With r2SCAN-L, we obtain for substitutional lead on the gallium site (Pb$_{\mathrm{Ga}}$) (5-fold site) in ordered CaZn$_{2}$Ga$_{1.5}$Al$_{0.5}$ [No. 21] (1-in-9 replacement) an electronic density of states near the Fermi level (within about 0.4 eV) of 0.321 states/eV per atom.
Calculations on Zr$_{2}$CuAg$_{3}$Si$_{4}$ [No. 21] with PBEsol (remark: doubtful: it relaxed to a cell whose proportions differ from the given one's by over 8%) yield an electronic density of states near the Fermi level (within about 0.4 eV) of 0.298 states/eV per atom and a formation energy referenced to the I4/mmm phases of ZrCu$_{2}$Si$_{2}$ and ZrAg$_{2}$Si$_{2}$ of 19.03 meV per atom.
Calculations on Sb substituting for P in TaRhP [Pnma] (1 in 8) with r2SCAN+SOC yield an electronic density of states near the Fermi level (within about 0.4 eV) of 0.497 states/eV per atom.
Calculations on TaPt$_{2}$S$_{2}$Se$_{4}$ [No. 156] with rVV10 yield an electronic density of states near the Fermi level (within about 0.4 eV) of 0.307 states/eV per atom.
With r2SCAN+D3(BJ)+SOC, we obtain for the (11-20) surface of TiPo [P63/mmc] (3.7 Å film) an electronic density of states near the Fermi level (within about 0.4 eV) of 1.930 states/eV per atom.
With HSE06, we obtain for Lu substituting for Pd in TaPd [P4/nmm] (1 in 16) an electronic density of states near the Fermi level (within about 0.4 eV) of 0.510 states/eV per atom.
With r2SCAN, we obtain for Bi incorporated on the Ir sublattice in IrGe4 [P3121, No. 152] (1 of 6 replaced) an electronic density of states near the Fermi level (within about 0.4 eV) of 0.277 states/eV per atom.
Calculations on a neutral iridium vacancy defect (Va$_{\mathrm{Ir}}$) (next to 12 Ir) in VIr$_{7}$ [No. 225] (32 atoms/cell) with r2SCAN+D3(BJ) yield an electronic density of states near the Fermi level (within about 0.4 eV) of 0.759 states/eV per atom.
With r2SCAN+SOC, we obtain for V$_{4}$W$_{3}$ [No. 139] an electronic density of states near the Fermi level (within about 0.4 eV) of 1.023 states/eV per atom.
Calculations on Zn substituting for Ge (site 1 of 3) in HfCo6Ge4Si2 [P312] (1 in 12) with r2SCAN (remark: doubtful: the cells may differ in a second way, such as a distortion that only some of them made, so their differences needn't come from the stated change) yield an electronic density of states near the Fermi level (within about 0.4 eV) of 0.516 states/eV per atom.
Calculations on La$_{5}$Zn$_{3}$ [No. 123] with BEEF-vdW yield an electronic density of states near the Fermi level (within about 0.4 eV) of 1.169 states/eV per atom.
With PBEsol, we obtain for substitutional silicon on the carbon site (Si$_{\mathrm{C}}$) (site 1 of 2) in Ti$_{8}$C$_{4}$NO$_{3}$ [No. 166] (dopant: Si, 25%) an electronic density of states near the Fermi level (within about 0.4 eV) of 0.409 states/eV per atom.